Computed values

Formula	Space group	Case	Functional	Remark	Formation enthalpy [eV atom⁻¹]
In$_{3}$PdRh$_{2}$Y$_{3}$	P$\bar{6}$2m, no. 189	-	PET-OMAD-S (machine-learned potential)	-	-0.79
Sn$_{4}$Pd$_{2}$Sc$_{3}$	P$\bar{6}$, no. 174	-	rev-vdW-DF2	-	-0.53
PdSrS	I4$_{1}$md, no. 109	-	PET-OMat-S (machine-learned potential)	-	-1.22
CsScCdCl6	P312	-	DFT-r2SCAN	-	-2.07
Sr2CuFeO3Se	P4/nmm	-	DFT-PBEsol	-	-1.84
Fe$_{4}$V$_{3}$NbTa$_{4}$	P2/m, no. 10	-	PET-OMat-S (machine-learned potential)	-	-0.16
La$_{3}$B$_{2}$C$_{2}$N$_{2}$	C2/m, no. 12	-	AM05	-	-0.79
InCuBi2O2S2	P-4m2	-	DFT (LDA)	-	-0.67
SnC$_{2}$N$_{2}$Te$_{2}$	P$\bar{1}$, no. 2	-	DFT (LDA)	doubtful: it includes the strain energy of another functional's geometry	0.44
AgNa$_{2}$PS$_{4}$	I$\bar{4}$, no. 82	-	LAK	doubtful: it includes the strain energy of another functional's geometry	-0.85
HfZrIr2Co2Cd2	P-4m2	-	DFT-r2SCAN	-	-0.29
AlInScAg	Pmmm, no. 47	-	SCAN+rVV10	-	-0.39
W$_{3}$TaC$_{2}$N$_{2}$	Cm, no. 8	-	PET-MAD-S 1.6 (machine-learned potential)	-	-0.49
SnVS4	R3m	-	rev-vdW-DF2	-	-0.54
Sc3CuZn2CdSi2	Amm2	-	BEEF-vdW	doubtful: it includes the strain energy of another functional's geometry	-0.48
Cs2MoF6	P-3m1	-	TPSS	-	-2.71
NiAs-type IrSb	-	-	DFT-r2SCAN	-	-0.23
NiPd$_{2}$CoGe$_{8}$	C2, no. 5	-	DFT (LDA)	doubtful: it includes the strain energy of another functional's geometry	-0.21
InAl2C	R-3m	-	DFT (LDA)	doubtful: it includes the strain energy of another functional's geometry	0.00
PbHg2ZnSe4	R3m	-	DFT-PBEsol	-	-0.29
ZrPbSe$_{3}$	Pnma, no. 62	-	DFT-PBEsol	-	-0.99
Ag3SCl2	Immm	-	DFT-r2SCAN	-	-0.39
In$_{2}$Cu$_{2}$NiAgZr$_{2}$	P$\bar{4}$m2, no. 115	-	optPBE-vdW	-	-0.25
InCu$_{2}$Y$_{2}$	P4/mbm, no. 127	-	PET-OMat-S (machine-learned potential)	-	-0.41
ZrLi$_{2}$Na$_{2}$S$_{2}$O$_{2}$	C2/m, no. 12	-	DFT-PBEsol	-	-1.85
GaNbF$_{3}$	Pm$\bar{3}$m, no. 221	-	RPA@r2SCAN	-	-1.67
Ag2BiGaSe4	P1	P1 order	MS-PBEl	doubtful: it includes the strain energy of another functional's geometry	-0.18
Y2HfCu6	P6/mmm	-	r2SCAN+D3(BJ)-ATM+SOC	-	-0.15
Pd$_{3}$PtFe$_{4}$	C2/m, no. 12	-	SevenNet-0 (machine-learned potential)	-	-0.13
Zn$_{2}$Ge$_{3}$	C2/m, no. 12	-	optB86b-vdW	-	0.17
HfKTe$_{2}$	R3m, no. 160	-	TM	-	-0.92
Sn$_{2}$ZrHf$_{2}$Se$_{10}$	P$\bar{3}$m1, no. 164	-	DFT (LDA)	doubtful: it includes the strain energy of another functional's geometry	-0.92